First-principles data

In3AlAs2Te3 in Cm, No. 8
functional: HSE06
calculated least direct gap: 0.62 eV
density: 5.21 g/cm³
energy above competing phases: 21 meV/atom

SrSnP2S6 in P21, No. 4
functional: HSE06
calculated least direct gap: 3.20 eV
calculated band gap with spin-orbit coupling: 3.13 eV

Cs2Na2TiTe4 in P42/mcm, No. 132
functional: r2SCAN+rVV10
calculated least direct gap: 1.45 eV

Rb3P4F3 in P2/m
functional: HSE06
calculated least direct gap: 2.00 eV

ZnTiN2 in Pmc21, No. 26
functional: HSE06
calculated least direct gap: 3.74 eV

ThP2Se6 in P42/m, No. 84
functional: HSE06
calculated least direct gap: 2.64 eV

Na2MgSn in P63/mmc, No. 194
functional: r²SCAN
calculated least direct gap: 0.50 eV

NaBaP in P4/nmm, No. 129
functional: HSE06
calculated least direct gap: 1.17 eV

K3Na2F5 in I4/mmm, No. 139
functional: HSE06
calculated least direct gap: 7.89 eV

ReAlSi in I4mm, No. 107
functional: HSE06
calculated least direct gap: 1.40 eV

tetragonal LaOF
functional: HSE06
calculated least direct gap: 6.45 eV

LiI·H2O in Pmm2, No. 25
functional: HSE06
calculated least direct gap: 4.44 eV